DFT results

r2SCAN meta-GGA predicts that HfLi2As2 (P-3m1, no. 164) has an E_form of -1.0 eV per atom. r2SCAN meta-GGA gives CsHBr4 (C2/m) an E_form of -0.8 eV per atom. r2SCAN meta-GGA predicts that Cs3BiS4 (R3c) has an E_form of -0.9 eV per atom. r²SCAN+rVV10 predicts that La3Ac3B2N7 (Cm) has an E_form of -1.5 eV per atom. r2SCAN meta-GGA gives NiC2N2 (Fmm2, no. 42) an E_form of 0.3 eV per atom. Experiment gives NiC2N2 (phase not stated) a formation enthalpy of 30.5 kcal/mol (298 K, precipitated). r2SCAN meta-GGA gives Os3YB2 (P6/mmm, no. 191) an E_form of -0.4 eV per atom. r2SCAN meta-GGA gives K2CdO2 (Pbcn) an E_form of -1.3 eV per atom. r²SCAN+rVV10 gives PdCdAs (F-43m) an E_form of -0.2 eV per atom. r²SCAN+rVV10 gives Ti2In5 (P4/mbm) an E_form of -0.3 eV per atom. r²SCAN+rVV10 predicts that BeKF3 (Cmc21, no. 36) has an E_form of -3.4 eV per atom. r2SCAN meta-GGA predicts that CuSrSi3 (I4mm, no. 107) has an E_form of -0.3 eV per atom. r²SCAN+rVV10 predicts that cubic KBH4 (F-43m, no. 216) has an E_form of -0.5 eV per atom. As measured, it has a formation enthalpy of -227 kJ/mol (cubic, 298 K). r²SCAN+rVV10 gives ZnNa2K2P2 (R-3m, no. 166) an E_form of -0.5 eV per atom. r2SCAN meta-GGA gives LiAu2Sn (Fm-3m) an E_form of -0.3 eV per atom. r2SCAN meta-GGA predicts that Al2(HPO3)3 (P63/m) has an E_form of -2.2 eV per atom. r²SCAN+rVV10 gives ZrGeTe3Se (Pmn21, no. 31) an E_form of -0.7 eV per atom. r²SCAN+rVV10 gives HgZnCr2O8 (P-1) an E_form of -1.5 eV per atom. DFT (PBEsol) predicts that ZnTi3C (Pm-3m, no. 221) has an E_form of -0.5 eV per atom. r²SCAN+rVV10 gives LiRbO (P21/m, no. 11) an E_form of -1.6 eV per atom. r2SCAN meta-GGA gives MgUB2O7 (Pbcm) an E_form of -2.9 eV per atom. r²SCAN+rVV10 gives Pb2PoSe (R-3m, no. 166) an E_form of -0.5 eV per atom. r²SCAN+rVV10 gives Nb2BaO3N2 (C2/m, no. 12) an E_form of -2.4 eV per atom. r2SCAN meta-GGA predicts that NdS (Fm-3m, no. 225) has an E_form of -2.3 eV per atom. Measurements on it find a formation enthalpy of -464.84 kJ/mol (298 K). DFT-LDA predicts that Al8CuPt3 (R-3m, no. 166) has an E_form of -0.7 eV per atom. r²SCAN+D4 gives HgIF (Cmc21) an E_form of -0.9 eV per atom. r2SCAN meta-GGA gives CdLaSbO (P4/nmm, no. 129) an E_form of -1.9 eV per atom. r2SCAN meta-GGA predicts that modified-fluorite RuO2 has an E_form of -1.1 eV per atom. In experiments on RuO2 (P42/mnm), the formation enthalpy is -72.8 kcal/mol (298 K). r2SCAN meta-GGA predicts that LiTiPt2 (I4/mmm) has an E_form of -0.9 eV per atom. r2SCAN meta-GGA predicts that Hf2In5 (P4/mbm) has an E_form of -0.3 eV per atom. r2SCAN meta-GGA predicts that BaGa (Pm-3m) has an E_form of -0.4 eV per atom. r2SCAN meta-GGA predicts that AlBe4C3 (R-3m, no. 166) has an E_form of -0.1 eV per atom. HSE06 hybrid DFT gives Ca5As3H (P63/mcm, no. 193) (nonmagnetic calculation) an E_form of -1.2 eV per atom.